[r2SCAN+rVV10] a free-standing (001) film of 6 cation layers cut from polar orthorhombic (Pca21) HfO2, polar axis c, 1×2 cell, with 3 × (F⁻ added on the positive face and O replaced by F on the negative face) per 52 Å² cell (remark: not checked against measurements; it may have no barrier to the lower form; only metastable): relative change in interlayer spacing from the bulk value for cation layers 1 and 2 (layer 1 at the positive face of the polarisation) = -0.2 %, relative change in interlayer spacing from the bulk value for cation layers 2 and 3 (layer 1 at the positive face of the polarisation) = 0.2 %, relative change in interlayer spacing from the bulk value for cation layers 3 and 4 (layer 1 at the positive face of the polarisation) = 0.2 %, relative change in interlayer spacing from the bulk value for cation layers 4 and 5 (layer 1 at the positive face of the polarisation) = 0.5 %, relative change in interlayer spacing from the bulk value for cation layers 5 and 6 (layer 1 at the positive face of the polarisation) = -0.3 %
[r2SCAN+rVV10] a free-standing (112) film of 8 cation layers cut from tetragonal (P42/nmc) ZrO2, indexed on a 3.6 × 3.6 × 5.2 Å cell, with 3 H2O taken up on each face per 37 Å² cell (remark: not checked against measurements; it may have no barrier to the lower form; only metastable): percentage change from bulk in the separation of cation layers 1 and 2 (labelled from the surface inwards, mean of upper and lower faces) = -6.3 %, percentage change from bulk in the separation of cation layers 2 and 3 (labelled from the surface inwards, mean of upper and lower faces) = 5.5 %, percentage change from bulk in the separation of cation layers 3 and 4 (labelled from the surface inwards, mean of upper and lower faces) = -1.6 %, percentage change from bulk in the separation of cation layers 4 and 5 (labelled from the surface inwards, mean of upper and lower faces) = 2.0 %
[r2SCAN+rVV10] a free-standing (101) film of 8 cation layers cut from polar orthorhombic (Pca21) Hf0.5Zr0.5O2, polar axis c, Hf and Zr in alternate planes, with 1 × (F⁻ added on the positive face and O replaced by F on the negative face) per 37 Å² cell (remark: not checked against measurements): relative change in interlayer spacing from the bulk value for cation layers 1 and 2 (layer 1 at the positive face of the polarisation) = -8.4 %, relative change in interlayer spacing from the bulk value for cation layers 2 and 3 (layer 1 at the positive face of the polarisation) = 0.7 %, relative change in interlayer spacing from the bulk value for cation layers 3 and 4 (layer 1 at the positive face of the polarisation) = 0.3 %, relative change in interlayer spacing from the bulk value for cation layers 4 and 5 (layer 1 at the positive face of the polarisation) = 0.4 %, relative change in interlayer spacing from the bulk value for cation layers 5 and 6 (layer 1 at the positive face of the polarisation) = -1.9 %, relative change in interlayer spacing from the bulk value for cation layers 6 and 7 (layer 1 at the positive face of the polarisation) = 5.2 %